Relaxed structures from a DFT study of an O vacancy near the interface of SiO2 on Si(001) (model 3)

They can include metastable forms and reference structures, such as a clean host or a free molecule. Learned potentials proposed many of the starting structures, and made any amorphous part.

A periodic cell (H6O68Si133, charge +2), relaxed in r2SCAN:
207
Lattice="10.8886 0 0 0 10.8886 0 0.5359 0.1607 30.0152" pbc="T T T"
O 2.816 8.194 0.15
O 8.331 2.703 0.245
Si 4.39 4.109 0.575
Si 1.654 7.104 0.568
Si 3.944 9.314 0.592
Si 1.29 1.27 0.665
Si 7.25 1.561 0.732
Si 7.45 7.373 0.739
Si 9.135 9.104 0.701
Si 9.45 3.781 0.792
Si 2.822 5.41 1.841
Si 5.584 8.203 1.938
Si 2.835 0.034 1.954
Si 5.664 2.771 2.031
Si 8.323 5.518 1.958
Si 0.084 8.213 1.958
Si 0.067 2.617 2.147
Si 8.301 10.841 2.088
Si 4.22 6.761 3.245
Si 4.23 1.381 3.311
Si 1.492 4.086 3.307
Si 1.46 9.567 3.321
Si 6.976 4.158 3.37
Si 9.715 6.79 3.364
Si 6.845 9.561 3.399
Si 9.637 1.276 3.483
Si 2.853 8.15 4.646
Si 2.858 2.733 4.699
Si 0.164 5.429 4.74
Si 5.56 5.468 4.726
Si 8.281 8.162 4.705
Si 5.533 0.039 4.77
Si 8.29 2.736 4.76
Si 0.144 10.844 4.813
Si 1.501 1.368 6.089
Si 6.918 1.385 6.109
Si 4.213 4.091 6.073
Si 9.68 4.072 6.097
Si 1.52 6.808 6.068
Si 6.928 6.816 6.088
Si 4.176 9.514 6.065
Si 9.634 9.495 6.111
Si 0.135 2.707 7.488
Si 5.565 2.742 7.478
Si 2.863 5.449 7.471
Si 8.297 5.433 7.454
Si 0.135 8.139 7.461
Si 5.553 8.176 7.465
Si 2.837 10.875 7.465
Si 8.285 10.892 7.477
Si 4.197 1.367 8.799
Si 1.506 4.072 8.822
Si 6.942 4.086 8.833
Si 4.214 6.809 8.848
Si 9.666 6.779 8.811
Si 1.47 9.517 8.824
Si 6.909 9.54 8.826
Si 9.649 1.353 8.852
Si 2.869 2.716 10.209
Si 8.284 2.721 10.239
Si 5.592 5.442 10.222
Si 11.025 5.414 10.193
Si 8.284 8.14 10.158
Si 2.831 8.172 10.222
Si 5.542 10.92 10.193
Si 11.01 10.864 10.224
Si 9.613 9.481 11.535
Si 1.512 1.345 11.552
Si 6.866 1.387 11.585
Si 4.24 4.07 11.579
Si 9.671 4.084 11.581
Si 1.487 6.759 11.561
Si 6.96 6.805 11.571
Si 4.185 9.576 11.556
Si 11.055 2.699 12.916
Si 2.902 5.436 12.945
Si 10.938 8.067 12.898
Si 5.575 8.21 12.871
Si 8.195 10.821 12.867
Si 8.32 5.444 12.98
Si 2.847 10.912 12.999
Si 5.554 2.751 13.054
Si 9.581 1.304 14.102
Si 1.432 9.417 14.166
Si 1.552 4.051 14.282
Si 4.278 6.874 14.253
Si 6.865 9.51 14.327
Si 4.195 1.378 14.45
Si 6.965 4.149 14.396
Si 9.633 6.785 14.418
Si 10.874 10.733 15.42
Si 8.368 2.652 15.589
Si 2.816 8.157 15.575
Si 11.093 5.379 15.669
Si 5.768 5.754 15.716
Si 3.044 2.962 15.819
Si 8.206 8.179 15.755
Si 5.552 10.855 15.782
O 1.062 0.887 16.085
Si 10.103 3.622 16.836
Si 4.223 4.616 16.925
Si 7.252 1.126 16.99
Si 1.799 6.556 16.956
Si 3.992 9.552 17.016
Si 9.402 9.75 16.968
Si 0.814 1.978 17.264
O 2.328 2.582 17.294
Si 6.846 7.11 17.397
O 3.033 5.611 17.487
O 8.357 10.907 17.489
H 3.048 10.5 17.674
O 5.036 4.017 18.195
H 9.723 3.97 18.215
O 6.739 1.982 18.272
O 1.125 7.244 18.262
O 10.022 9 18.278
O 11.166 1.151 18.538
Si 5.28 8.461 18.64
Si 6.329 3.398 18.939
O 7.59 4.428 18.929
O 9.616 6.42 18.899
Si 10.646 7.68 19
Si 8.058 5.982 19.164
O 5.997 9.848 19.262
Si 10.909 1.236 20.135
O 5.863 3.123 20.439
O 9.321 1.207 20.501
O 11.025 8.121 20.506
O 0.684 2.619 20.601
Si 5.654 10.439 20.747
O 4.641 0.802 20.774
O 7.901 6.261 20.763
O 0.683 10.781 20.762
Si 4.633 7.719 20.901
O 3.261 2.98 21.003
O 3.114 7.222 21.206
Si 4.708 2.347 21.261
O 1.617 4.99 21.322
Si 10.903 9.458 21.423
O 7.023 10.961 21.397
Si 1.776 3.373 21.518
O 4.941 9.201 21.534
Si 8.588 0.291 21.634
O 9.318 9.734 21.636
O 5.579 6.656 21.677
Si 7.027 6.097 22.125
Si 2.411 6.116 22.171
O 6.95 4.557 22.633
O 5.185 2.514 22.8
O 0.732 9.231 22.843
O 1.471 2.877 23.02
O 3.546 5.316 23.02
O 8.769 1.004 23.064
O 1.469 6.788 23.29
O 7.613 6.976 23.359
Si 6.184 3.506 23.61
H 1.91 3.298 23.767
Si 0.661 8.03 23.918
O 10.031 7.574 24.139
Si 8.091 1.234 24.503
O 7.205 2.587 24.462
Si 3.907 5.16 24.579
O 5.307 4.371 24.665
Si 8.567 7.194 24.651
O 7.185 10.823 24.903
O 2.699 4.271 25.228
O 4.035 6.602 25.285
O 1.274 8.509 25.324
O 8.664 5.805 25.505
O 9.306 1.439 25.551
O 8.024 8.396 25.61
O 5.48 8.815 25.696
H 2.734 10.551 25.723
Si 6.919 9.555 25.88
O 0.754 2.715 26.13
Si 4.55 7.67 26.382
Si 2.108 9.401 26.383
Si 2.039 3.6 26.542
Si 10.163 2.253 26.637
O 9.361 3.623 27.001
Si 8.962 5.199 26.972
O 3.264 8.428 27.02
O 3.145 2.652 27.246
O 5.346 4.137 27.402
O 6.953 10.167 27.399
O 5.389 6.828 27.505
O 1.108 9.956 27.543
O 1.651 4.791 27.564
O 5.369 1.429 27.721
O 10.191 6.045 27.654
O 10.387 1.217 27.883
O 7.623 5.388 27.859
Si 4.58 2.819 27.957
Si 6.031 5.453 28.071
Si 6.165 0.216 28.447
Si 0.583 5.537 28.506
Si 11.031 10.768 28.544
O 9.907 9.748 29.154
O 1.376 6.734 29.265
H 7.685 7.297 29.327
O 5.121 10.177 29.284
O 7.219 0.919 29.457
O 4.394 3.113 29.555
O 10.912 4.471 29.588
H 2.343 2.353 29.666
O 5.747 5.369 29.686
O 0.946 0.301 29.893

A periodic cell (H6O68Si133), relaxed in r2SCAN:
207
Lattice="10.8886 0 0 0 10.8886 0 0.5359 0.1607 30.0152" pbc="T T T"
O 8.34 2.721 0.242
O 2.848 8.205 0.169
Si 4.4 4.063 0.619
Si 1.708 7.105 0.629
Si 3.971 9.321 0.64
Si 1.316 1.244 0.688
Si 9.173 9.071 0.734
Si 7.279 1.565 0.762
Si 7.464 7.376 0.76
Si 9.458 3.768 0.866
Si 2.839 5.394 1.842
Si 5.598 8.207 1.947
Si 2.861 0.043 1.973
Si 5.68 2.75 2.045
Si 8.326 5.521 1.964
Si 0.11 8.198 1.974
Si 8.323 10.836 2.068
Si 0.061 2.575 2.165
Si 4.22 6.766 3.25
Si 4.231 1.397 3.336
Si 1.482 4.083 3.3
Si 1.456 9.586 3.335
Si 6.966 4.176 3.378
Si 9.708 6.8 3.374
Si 6.849 9.585 3.393
Si 9.624 1.262 3.51
Si 2.844 8.164 4.614
Si 2.848 2.757 4.682
Si 8.279 2.752 4.73
Si 0.153 5.437 4.717
Si 5.545 5.483 4.709
Si 8.272 8.19 4.679
Si 5.534 0.053 4.755
Si 0.136 10.857 4.808
Si 1.495 6.839 6.04
Si 4.156 9.538 6.036
Si 1.478 1.406 6.072
Si 6.897 1.426 6.092
Si 4.184 4.128 6.063
Si 9.652 4.099 6.073
Si 6.899 6.858 6.056
Si 9.608 9.524 6.101
Si 8.259 0.049 7.434
Si 10.994 2.749 7.442
Si 5.536 2.784 7.431
Si 2.83 5.494 7.428
Si 8.26 5.478 7.386
Si 5.526 8.217 7.418
Si 10.991 8.172 7.413
Si 2.813 10.91 7.402
Si 4.156 1.409 8.739
Si 9.609 1.412 8.812
Si 1.456 4.13 8.778
Si 6.898 4.157 8.778
Si 9.609 6.827 8.751
Si 4.167 6.871 8.805
Si 1.436 9.569 8.764
Si 6.866 9.599 8.78
Si 5.489 0.092 10.119
Si 2.823 2.763 10.115
Si 5.543 5.513 10.147
Si 10.95 5.474 10.111
Si 8.242 8.206 10.082
Si 10.983 10.926 10.139
Si 8.236 2.804 10.156
Si 2.778 8.238 10.157
Si 9.584 9.554 11.444
Si 1.464 1.418 11.481
Si 6.803 1.482 11.485
Si 4.174 4.132 11.477
Si 9.612 4.158 11.524
Si 1.385 6.838 11.471
Si 6.894 6.898 11.497
Si 4.124 9.655 11.496
Si 8.175 10.944 12.698
Si 11.002 2.772 12.823
Si 2.775 5.474 12.779
Si 10.876 8.159 12.837
Si 5.51 8.302 12.794
Si 2.783 0.11 12.925
Si 5.48 2.837 12.947
Si 8.25 5.547 12.881
Si 9.534 1.382 14.01
Si 4.107 6.915 14.047
Si 1.358 9.527 14.12
Si 1.469 4.128 14.206
Si 6.85 9.697 14.153
Si 6.89 4.242 14.272
Si 9.529 6.892 14.343
Si 4.103 1.506 14.37
Si 8.336 2.789 15.441
Si 10.775 10.817 15.369
Si 5.551 5.793 15.491
Si 2.771 8.239 15.453
Si 5.57 0.174 15.618
Si 11.005 5.48 15.557
Si 8.088 8.347 15.626
Si 2.938 3.05 15.769
O 0.938 0.964 16.092
Si 4.473 9.29 16.655
Si 10.01 3.75 16.775
Si 1.697 6.667 16.833
Si 6.168 7.631 16.8
Si 7.231 1.347 16.888
Si 4.096 4.72 16.865
Si 9.271 9.875 16.925
Si 0.703 2.076 17.248
O 2.222 2.666 17.253
O 8.28 0.203 17.439
O 2.903 5.715 17.419
H 4 9.601 18.035
O 6.779 2.308 18.136
H 9.484 4.154 18.096
O 0.918 7.319 18.103
O 4.901 4.181 18.175
O 9.887 9.151 18.266
O 11.093 1.248 18.545
Si 6.243 3.64 18.892
Si 10.522 7.808 18.935
O 7.343 4.845 18.981
O 9.399 6.63 18.99
Si 6.254 7.794 19.148
O 6.415 9.463 19.411
Si 7.951 6.235 19.643
Si 10.904 1.235 20.146
O 5.819 3.188 20.375
O 11.064 8.175 20.415
O 4.905 0.675 20.536
O 9.329 1.166 20.566
O 0.698 2.584 20.67
Si 5.84 10.249 20.733
O 0.723 10.787 20.745
O 3.303 2.676 21.045
Si 4.876 7.524 21.064
Si 4.827 2.184 21.165
O 8.195 5.967 21.235
O 3.327 7.049 21.23
O 1.792 4.852 21.321
Si 10.985 9.446 21.409
O 5.006 9.097 21.539
O 7.097 10.836 21.548
Si 1.87 3.236 21.559
Si 8.655 0.241 21.725
O 9.415 9.701 21.722
O 5.752 6.563 22.039
Si 2.543 5.993 22.181
Si 7.168 5.929 22.487
O 5.349 2.27 22.702
O 0.851 9.152 22.796
O 6.997 4.394 22.956
O 8.851 0.985 23.137
O 1.555 2.792 23.077
O 3.628 5.187 23.077
O 1.551 6.708 23.234
Si 6.163 3.236 23.72
O 7.702 6.87 23.682
H 1.891 3.29 23.829
Si 0.792 7.969 23.896
O 10.168 7.547 24.233
Si 8.177 1.089 24.595
O 7.141 2.325 24.623
Si 3.931 5.01 24.643
O 5.148 3.968 24.745
Si 8.763 7.107 24.869
O 7.405 10.591 24.944
O 2.603 4.319 25.281
O 4.249 6.437 25.318
O 1.478 8.471 25.257
O 9.381 1.381 25.627
O 8.907 5.675 25.62
O 5.657 8.667 25.725
H 2.89 10.501 25.811
O 8.225 8.262 25.886
Si 7.077 9.412 26.005
O 0.808 2.655 26.195
Si 4.695 7.549 26.409
Si 2.247 9.322 26.4
Si 2.074 3.563 26.61
Si 10.24 2.165 26.732
O 3.39 8.313 26.996
Si 9.087 5.1 27.115
O 3.248 2.629 27.196
O 9.447 3.518 27.157
O 5.463 4.09 27.437
O 1.199 9.831 27.537
O 7.007 10.118 27.468
O 5.504 6.761 27.576
O 5.423 1.387 27.719
O 1.724 4.702 27.691
O 10.287 5.982 27.773
O 10.496 1.1 27.926
O 7.722 5.328 27.936
Si 4.654 2.785 27.97
Si 6.132 5.386 28.155
Si 6.206 0.192 28.493
Si 0.68 5.492 28.629
Si 11.144 10.645 28.575
O 9.999 9.655 29.166
O 1.466 6.727 29.299
H 7.691 7.326 29.343
O 5.141 10.175 29.311
O 7.257 0.924 29.47
O 4.413 3.09 29.55
H 2.319 2.339 29.671
O 11.002 4.449 29.711
O 5.816 5.304 29.747
O 1.081 0.196 29.893

A periodic cell (H6O68Si133), relaxed in r2SCAN:
207
Lattice="10.8886 0 0 0 10.8886 0 0.5359 0.1607 30.0152" pbc="T T T"
O 2.819 8.187 0.145
O 8.323 2.703 0.238
Si 4.39 4.107 0.612
Si 1.659 7.099 0.6
Si 3.942 9.307 0.619
Si 1.297 1.278 0.705
Si 9.145 9.104 0.738
Si 7.249 1.562 0.763
Si 9.439 3.776 0.816
Si 7.457 7.38 0.769
Si 2.817 5.405 1.846
Si 5.58 8.204 1.948
Si 2.838 0.028 1.966
Si 5.669 2.769 2.042
Si 8.328 5.515 1.965
Si 0.093 8.205 1.967
Si 8.296 10.843 2.095
Si 0.047 2.613 2.162
Si 4.231 1.381 3.33
Si 1.489 4.078 3.323
Si 4.221 6.755 3.266
Si 1.46 9.563 3.348
Si 6.981 4.157 3.394
Si 9.717 6.786 3.381
Si 6.843 9.56 3.416
Si 9.632 1.265 3.514
Si 2.852 8.145 4.643
Si 2.855 2.73 4.699
Si 0.162 5.424 4.744
Si 5.558 5.459 4.728
Si 8.279 8.159 4.701
Si 5.532 0.034 4.774
Si 8.29 2.731 4.761
Si 0.144 10.842 4.818
Si 1.502 1.366 6.103
Si 6.917 1.384 6.122
Si 4.21 4.085 6.087
Si 9.678 4.066 6.109
Si 1.52 6.805 6.078
Si 6.928 6.812 6.095
Si 4.174 9.507 6.076
Si 9.632 9.488 6.121
Si 8.294 5.429 7.446
Si 0.135 2.703 7.481
Si 5.561 2.736 7.471
Si 2.861 5.445 7.464
Si 11.017 8.134 7.452
Si 5.554 8.171 7.456
Si 2.834 10.871 7.458
Si 8.285 10.887 7.468
Si 4.197 1.359 8.803
Si 1.503 4.067 8.825
Si 6.94 4.08 8.835
Si 4.214 6.803 8.85
Si 9.665 6.772 8.813
Si 1.467 9.511 8.824
Si 6.909 9.535 8.828
Si 9.648 1.346 8.854
Si 8.283 8.135 10.143
Si 2.866 2.709 10.192
Si 8.282 2.715 10.221
Si 5.59 5.435 10.206
Si 11.021 5.408 10.179
Si 2.829 8.168 10.204
Si 5.541 10.914 10.178
Si 11.008 10.859 10.209
Si 1.512 1.338 11.548
Si 9.613 9.473 11.528
Si 4.186 9.57 11.55
Si 6.869 1.375 11.578
Si 4.238 4.061 11.572
Si 9.672 4.074 11.574
Si 1.486 6.753 11.553
Si 6.959 6.798 11.562
Si 5.575 8.204 12.846
Si 8.198 10.816 12.849
Si 11.053 2.694 12.893
Si 2.902 5.431 12.923
Si 10.938 8.06 12.878
Si 5.552 2.741 13.031
Si 8.318 5.437 12.957
Si 2.845 10.904 12.98
Si 9.589 1.291 14.094
Si 4.283 6.869 14.237
Si 1.43 9.407 14.157
Si 1.555 4.043 14.267
Si 6.866 9.501 14.309
Si 4.194 1.369 14.439
Si 6.965 4.136 14.377
Si 9.632 6.775 14.4
Si 10.876 10.722 15.403
Si 8.364 2.644 15.563
Si 11.094 5.373 15.643
Si 2.817 8.147 15.555
Si 5.766 5.739 15.692
Si 8.205 8.168 15.732
Si 3.04 2.952 15.795
Si 5.555 10.847 15.761
O 1.068 0.852 16.108
Si 10.103 3.613 16.807
Si 4.222 4.605 16.897
Si 1.802 6.544 16.931
Si 9.398 9.738 16.94
Si 7.256 1.118 16.967
Si 3.995 9.541 17
Si 0.814 1.977 17.246
O 2.327 2.579 17.283
Si 6.847 7.096 17.377
O 3.035 5.6 17.477
O 8.361 10.9 17.48
H 3.063 10.485 17.68
O 5.034 4.006 18.178
H 9.724 3.962 18.188
O 1.125 7.228 18.247
O 6.745 1.969 18.264
O 10.018 8.991 18.263
O 11.169 1.177 18.547
Si 5.289 8.447 18.615
Si 6.327 3.387 18.916
O 7.588 4.416 18.934
O 9.616 6.409 18.901
Si 10.646 7.67 18.974
Si 8.051 5.976 19.145
O 6.009 9.829 19.262
Si 10.9 1.236 20.134
O 5.854 3.116 20.42
O 9.312 1.2 20.505
O 11.027 8.112 20.486
O 0.667 2.608 20.645
Si 5.652 10.424 20.736
O 4.64 0.791 20.762
O 7.895 6.256 20.752
O 0.672 10.775 20.755
Si 4.638 7.708 20.88
O 3.254 2.962 21.01
Si 4.709 2.336 21.246
O 3.12 7.204 21.203
O 1.617 4.978 21.34
Si 10.895 9.444 21.401
O 7.014 10.951 21.404
Si 1.776 3.361 21.538
O 4.93 9.192 21.524
Si 8.581 0.275 21.63
O 9.308 9.716 21.617
O 5.579 6.658 21.687
Si 7.03 6.094 22.117
Si 2.417 6.109 22.177
O 6.947 4.553 22.626
O 5.193 2.502 22.785
O 0.72 9.223 22.826
O 1.492 2.873 23.048
O 3.545 5.31 23.032
O 8.773 0.974 23.066
O 1.47 6.789 23.288
O 7.627 6.963 23.355
Si 6.186 3.496 23.6
H 1.922 3.309 23.792
Si 0.662 8.034 23.914
O 10.034 7.576 24.148
O 7.214 2.578 24.443
Si 8.099 1.223 24.505
Si 3.911 5.151 24.591
O 5.307 4.35 24.66
Si 8.569 7.189 24.658
O 7.188 10.82 24.915
O 2.701 4.272 25.245
O 4.055 6.596 25.284
O 1.285 8.528 25.307
O 9.32 1.442 25.541
O 8.67 5.804 25.511
O 8.02 8.395 25.608
O 5.48 8.814 25.71
H 2.752 10.548 25.747
Si 6.918 9.556 25.902
O 0.76 2.715 26.142
Si 4.555 7.661 26.396
Si 2.11 9.4 26.396
Si 10.168 2.248 26.647
Si 2.045 3.599 26.567
O 9.357 3.617 26.991
Si 8.968 5.196 26.985
O 3.256 8.409 27.017
O 3.156 2.65 27.254
O 5.352 4.132 27.406
O 6.954 10.17 27.411
O 5.395 6.818 27.509
O 1.096 9.95 27.537
O 1.653 4.791 27.579
O 5.37 1.422 27.728
O 10.202 6.036 27.653
O 10.384 1.202 27.876
O 7.624 5.386 27.858
Si 4.589 2.815 27.98
Si 6.034 5.444 28.094
Si 6.164 0.213 28.478
Si 0.584 5.532 28.536
Si 11.036 10.764 28.564
O 9.92 9.749 29.176
O 1.375 6.729 29.283
O 5.117 10.165 29.291
H 7.698 7.309 29.352
O 7.218 0.921 29.471
O 4.406 3.115 29.566
O 10.899 4.453 29.588
H 2.354 2.377 29.722
O 5.749 5.361 29.696
O 0.979 0.319 29.875

A periodic cell (H6O68Si133), relaxed in HSE06:
207
Lattice="10.8886 0 0 0 10.8886 0 0.5359 0.1607 30.0152" pbc="T T T"
O 2.83 8.185 0.174
O 8.324 2.709 0.268
Si 4.404 4.119 0.621
Si 1.673 7.097 0.623
Si 3.95 9.307 0.643
Si 1.306 1.276 0.721
Si 7.253 1.565 0.78
Si 9.443 3.778 0.839
Si 7.474 7.385 0.801
Si 9.162 9.113 0.758
Si 2.835 5.412 1.866
Si 2.836 0.02 1.987
Si 8.336 5.517 1.992
Si 0.102 8.204 1.984
Si 5.591 8.206 1.967
Si 5.671 2.772 2.053
Si 8.303 10.847 2.11
Si 0.056 2.611 2.175
Si 4.232 1.382 3.339
Si 1.498 4.08 3.331
Si 4.232 6.759 3.284
Si 6.983 4.159 3.407
Si 9.725 6.788 3.396
Si 1.464 9.559 3.367
Si 6.851 9.565 3.428
Si 9.638 1.268 3.527
Si 2.86 2.731 4.707
Si 5.564 5.461 4.74
Si 2.859 8.145 4.656
Si 8.285 8.162 4.708
Si 5.536 0.038 4.78
Si 8.294 2.733 4.768
Si 0.172 5.425 4.75
Si 0.148 10.843 4.828
Si 1.506 1.369 6.107
Si 6.92 1.387 6.125
Si 4.213 4.087 6.092
Si 9.683 4.069 6.11
Si 1.526 6.805 6.084
Si 6.933 6.816 6.1
Si 4.179 9.511 6.08
Si 9.635 9.491 6.125
Si 8.3 5.431 7.444
Si 0.132 8.136 7.449
Si 0.137 2.706 7.48
Si 5.564 2.739 7.47
Si 2.865 5.447 7.465
Si 5.558 8.175 7.456
Si 2.838 10.874 7.456
Si 8.287 10.89 7.467
Si 4.2 1.362 8.797
Si 9.65 1.35 8.848
Si 1.505 4.071 8.821
Si 6.944 4.083 8.828
Si 4.217 6.808 8.845
Si 9.668 6.775 8.806
Si 1.469 9.514 8.817
Si 6.911 9.539 8.823
Si 8.286 8.139 10.132
Si 2.868 2.712 10.181
Si 8.283 2.717 10.211
Si 5.592 5.438 10.194
Si 11.023 5.413 10.17
Si 2.829 8.171 10.195
Si 5.543 10.918 10.169
Si 11.01 10.862 10.197
Si 1.513 1.34 11.531
Si 1.487 6.758 11.542
Si 6.959 6.802 11.546
Si 9.615 9.477 11.513
Si 4.184 9.575 11.534
Si 6.87 1.379 11.568
Si 4.239 4.065 11.555
Si 9.671 4.08 11.557
Si 5.572 8.208 12.824
Si 8.199 10.816 12.831
Si 11.052 2.698 12.867
Si 2.905 5.435 12.904
Si 8.315 5.441 12.935
Si 10.939 8.068 12.863
Si 5.549 2.745 13.013
Si 2.845 10.908 12.961
Si 9.593 1.297 14.067
Si 1.432 9.416 14.142
Si 1.552 4.046 14.236
Si 4.282 6.874 14.215
Si 6.86 9.502 14.286
Si 4.191 1.371 14.418
Si 6.96 4.144 14.351
Si 9.625 6.782 14.373
Si 10.868 10.728 15.38
Si 8.36 2.649 15.523
Si 2.82 8.152 15.534
Si 11.092 5.38 15.6
Si 5.761 5.744 15.669
Si 8.188 8.163 15.707
Si 5.553 10.848 15.735
Si 3.028 2.953 15.766
O 1.047 0.841 16.12
Si 10.095 3.625 16.758
Si 7.254 1.126 16.929
Si 4.212 4.606 16.864
Si 1.794 6.544 16.895
Si 9.381 9.737 16.898
Si 4.003 9.54 16.981
Si 0.799 1.993 17.227
O 2.312 2.587 17.248
O 3.024 5.6 17.437
Si 6.839 7.094 17.361
O 8.353 10.905 17.435
H 3.071 10.485 17.654
O 5.032 4.013 18.14
H 9.702 3.995 18.129
O 6.742 1.985 18.217
O 1.106 7.221 18.205
O 10.009 8.987 18.211
O 11.149 1.241 18.549
Si 5.286 8.448 18.607
Si 6.318 3.392 18.883
O 7.578 4.42 18.913
O 9.601 6.421 18.887
Si 10.636 7.677 18.936
Si 8.044 5.976 19.132
O 6 9.827 19.253
Si 10.89 1.265 20.135
O 5.836 3.116 20.382
O 11.029 8.138 20.437
O 9.307 1.221 20.518
O 4.642 0.794 20.747
O 0.658 2.623 20.672
O 7.889 6.245 20.738
Si 5.649 10.426 20.723
O 0.666 10.793 20.724
Si 4.645 7.715 20.878
O 3.247 2.958 21.008
Si 4.706 2.339 21.225
O 3.136 7.193 21.197
O 1.625 4.979 21.364
Si 10.896 9.46 21.363
O 7.014 10.944 21.386
O 4.919 9.204 21.512
Si 8.578 0.275 21.623
Si 1.779 3.364 21.554
O 9.311 9.723 21.585
O 5.601 6.692 21.698
Si 7.043 6.103 22.115
Si 2.423 6.12 22.185
O 6.936 4.566 22.624
O 5.2 2.507 22.757
O 0.721 9.236 22.784
O 3.545 5.33 23.05
O 8.762 0.945 23.071
O 1.508 2.869 23.061
O 1.474 6.818 23.279
O 7.67 6.957 23.348
Si 6.181 3.496 23.585
H 1.924 3.313 23.805
Si 0.675 8.071 23.895
O 10.052 7.621 24.162
O 7.211 2.576 24.418
Si 8.096 1.226 24.505
Si 3.914 5.151 24.603
O 5.295 4.328 24.654
Si 8.591 7.208 24.659
O 7.187 10.834 24.943
O 2.699 4.284 25.259
O 4.079 6.588 25.299
O 1.315 8.591 25.267
O 9.321 1.47 25.527
O 8.712 5.832 25.52
O 8.016 8.407 25.6
O 5.484 8.814 25.732
H 2.787 10.582 25.791
Si 6.917 9.563 25.918
O 0.77 2.716 26.155
Si 4.559 7.66 26.41
Si 2.123 9.423 26.395
Si 10.171 2.256 26.643
Si 2.048 3.605 26.58
O 9.37 3.631 26.989
Si 8.984 5.21 26.991
O 3.25 8.406 27.008
O 3.167 2.668 27.264
O 5.372 4.131 27.418
O 6.946 10.173 27.428
O 5.387 6.817 27.529
O 1.092 9.95 27.53
O 1.647 4.787 27.595
O 10.21 6.038 27.683
O 5.368 1.427 27.76
O 7.63 5.404 27.844
O 10.374 1.194 27.859
Si 4.597 2.826 27.995
Si 6.045 5.448 28.102
Si 6.166 0.218 28.501
Si 0.59 5.529 28.561
Si 11.041 10.77 28.56
O 9.94 9.757 29.2
O 1.392 6.713 29.312
O 5.128 10.173 29.324
H 7.72 7.3 29.387
O 7.221 0.926 29.49
O 4.405 3.14 29.574
O 10.902 4.459 29.616
O 5.773 5.36 29.704
H 2.401 2.384 29.77
O 0.996 0.347 29.853
